Calculated properties

AsSeCl, V(Cl)⁰ in a sheet, 36-atom cell; r2SCAN; largest spin moment on one atom: 0.070 μB
V2TiMoS8 in #25; rVV10; density of states within about 0.4 eV of the Fermi level: 0.516 states/eV per atom; spin polarisation near the Fermi level: 18.01 %; shear modulus (Hill average): 25.37 GPa; Young's modulus (Hill average): 65.52 GPa; largest spin moment on one atom: 0.779 μB; Poisson's ratio (Hill average): 0.292
gahnite (zinc aluminate), Nb(Zn), 1 in 8; SevenNet-l3i5 (machine-learned potential); substitution energy: 3.41 eV
Sc2RhPd in P4/mmm, (110) surface, 11.3 Å film; v2-sregTM; work function: 3.97 eV
AsP in P21/m; HSE06+D3(BJ) (remark: doubtful: it includes the strain energy of another functional's geometry); energy of formation: 0.11 eV/atom
ordered CuAlS0.5Te1.5 in #5; PBEsol; energy of formation: -0.40 eV/atom
VNi14Ga in P4/mmm, neutral Ni vacancy (site 5 of 5), 32-atom cell, from the pure elements; MACE-MPA-0 (machine-learned potential); defect formation energy: 1.60 eV
Sr10Si10O in C2/m; r²SCAN+D3(BJ)+SOC; density of states within about 0.4 eV of the Fermi level: 0.283 states/eV per atom
CsFeF4 in #57; HSEsol (remark: not the ground state; doubtful); calculated widest gap near the Fermi level: 3.642 eV; calculated gap between filled and empty levels: 3.642 eV; largest spin moment on one atom: 4.225 μB
Cd4Zn3SeTe6 in R3m, P substituting for Te (site 3 of 6), 1 in 18; r²SCAN+rVV10 (remark: doubtful: it includes the strain energy of another functional's geometry); substitution energy: 1.31 eV
Zr4N5, (100) film, about 11 Å thick, with O for the outermost N; HSE06; density of states within about 0.2 eV of the Fermi level: 0.203 states/eV per atom
Ti2Pt3Cu3 in R32, (10-10) surface, 10.1 Å film; r²SCAN+rVV10; work function: 4.51 eV
Ta4GaTe3SeS4 in #160; HSE06; volume: 23.7 Å³/atom
ZrTiPd in #129; PET-OMAD-S (machine-learned potential) (remark: doubtful: it relaxed to a cell whose proportions differ from the given one's by over 8%); energy of formation: -0.48 eV/atom
Fe5Pt in R-3m; HSE06 (remark: not the ground state); net moment: 2.62 μB/atom
ordered Cd0.25Hg0.75Te in #115; r2SCAN; lattice constant a: 4.652 Å; lattice constant c: 13.11 Å
Ba3ZnNi2O6 in #5; OFR2; net moment: 0.33 μB/atom
Be6Cd2Zn4Te11Br in #156, far pair; r²SCAN0; calculated gap between filled and empty levels: 2.312 eV
rhenium(VI) oxide in #191, (10-10) facet, 9.3 Å film; LDA; density of states within about 0.2 eV of the Fermi level: 0.390 states/eV per atom
ScBi2SbSe6, As substituting for Se (site 2 of 6) in a sheet, 1 in 24; PBEsol (remark: doubtful); work function: 5.76 eV
ordered Y3Sc0.5Al0.5N4 in #166, V(N)⁰ (site 1 of 4), 48-atom cell; r2SCAN; mean outward shift of the defect site's first shell of neighbours: 0.115 Å; largest shift of a host atom: 0.151 Å
SrTiPt2Al in #119, V(Sr)⁰, 25-atom cell, from the pure elements; LDA (remark: doubtful: it includes the strain energy of another functional's geometry); defect formation energy: 3.74 eV
Au5BiS4 in P-1, As substituting for S (2-fold site), 1 in 12; PBEsol; density of states within about 0.4 eV of the Fermi level: 0.237 states/eV per atom
MgY2Cu2 in #127, Lu(Y), 25% Lu; r2SCAN; density of states within about 0.4 eV of the Fermi level: 0.807 states/eV per atom